[dielectric-dependent PBE0] a-Be0.6Hf0.4O1.4 gate dielectric on GaN (remark: a learned potential made the glass): calculated Eg (insulator) = 6.953 eV
[dielectric-dependent PBE0] a-Zr0.8Sn0.2O2 gate dielectric on 4H-SiC (remark: a learned potential made the glass): calculated Eg (insulator) = 4.882 eV
[dielectric-dependent PBE0] amorphous InYO3 on GaN (remark: a learned potential made the glass): calculated Eg (insulator) = 4.014 eV
[dielectric-dependent PBE0] a-P0.8Si0.2O2.06N0.23 gate dielectric on GaN (remark: a learned potential made the glass): calculated Eg (insulator) = 8.946 eV
[dielectric-dependent PBE0] a-Sn0.6Hf0.4O2 gate dielectric on Si (remark: a learned potential made the glass; this method failed its lab check): calculated Eg (insulator) = 4.153 eV
[dielectric-dependent PBE0] a-Al0.9Hf0.1O1.13N0.28 gate dielectric on Si (remark: a learned potential made the glass; this method failed its lab check): calculated Eg (insulator) = 5.709 eV
[dielectric-dependent PBE0] a-Zr0.6Pr0.4O1.8 gate dielectric on single-layer WSe2 (remark: a learned potential made the glass; this method failed its lab check; 4f levels left out): calculated Eg (insulator) = 5.617 eV
[dielectric-dependent PBE0] amorphous Ta0.9Si0.1O2.45 on SiGe (remark: a learned potential made the glass; this method failed its lab check): calculated Eg (insulator) = 5.788 eV
[dielectric-dependent PBE0] a-P0.8Y0.2O2.3 gate dielectric on 3C-SiC (remark: a learned potential made the glass; this method failed its lab check): calculated Eg (insulator) = 9.274 eV
[dielectric-dependent PBE0] a-ZrO2 gate dielectric on single-layer WS2 (remark: a learned potential made the glass; this method failed its lab check): calculated Eg (insulator) = 5.448 eV
[dielectric-dependent PBE0] a-Ge0.9Hf0.1O2 gate dielectric on GaN (remark: a learned potential made the glass): calculated Eg (insulator) = 6.754 eV
[dielectric-dependent PBE0] a-B2Ca2O5 gate dielectric on GaN (remark: a learned potential made the glass): calculated Eg (insulator) = 7.247 eV
[dielectric-dependent PBE0] a-Hf0.9Si0.1O2 gate dielectric on single-layer MoSe2 (remark: a learned potential made the glass; this method failed its lab check): calculated Eg (insulator) = 6.480 eV
[dielectric-dependent PBE0] amorphous BNbO4 on Si (remark: a learned potential made the glass; this method failed its lab check): calculated Eg (insulator) = 6.016 eV
[dielectric-dependent PBE0] amorphous Sm0.9Al0.1O1.09N0.27 on GaAs (remark: a learned potential made the glass; this method failed its lab check; 4f levels left out): calculated Eg (insulator) = 3.744 eV
[dielectric-dependent PBE0] a-Mg0.9La0.1O0.64N0.27 gate dielectric on Si (remark: a learned potential made the glass; this method failed its lab check): calculated Eg (insulator) = 3.197 eV
[dielectric-dependent PBE0] a-Ti0.6Si0.4O2 gate dielectric on Si (remark: a learned potential made the glass; this method failed its lab check): calculated Eg (insulator) = 6.119 eV
[dielectric-dependent PBE0] a-CaO gate dielectric on GaAs (remark: a learned potential made the glass; this method failed its lab check): calculated Eg (insulator) = 4.768 eV
[dielectric-dependent PBE0] amorphous Si0.6Ge0.4O2 on monolayer MoSe2 (remark: a learned potential made the glass; this method failed its lab check): calculated Eg (insulator) = 8.542 eV
[dielectric-dependent PBE0] a-Si0.6Y0.4O1.54N0.17 gate dielectric on 4H-SiC (remark: a learned potential made the glass): calculated Eg (insulator) = 6.842 eV
[dielectric-dependent PBE0] a-Al0.5Ga0.5O1.09N0.27 gate dielectric on Ge (remark: a learned potential made the glass; this method failed its lab check): calculated Eg (insulator) = 4.861 eV
[dielectric-dependent PBE0] a-ScO1.09N0.27 gate dielectric on 3C-SiC (remark: a learned potential made the glass; this method failed its lab check): calculated Eg (insulator) = 4.259 eV
[dielectric-dependent PBE0] a-Si0.8Al0.2O1.38N0.35 gate dielectric on 4H-SiC (remark: a learned potential made the glass): calculated Eg (insulator) = 7.481 eV
[dielectric-dependent PBE0] amorphous Sc0.8B0.2O1.5 on InGaAs2 (remark: a learned potential made the glass; this method failed its lab check): calculated Eg (insulator) = 6.429 eV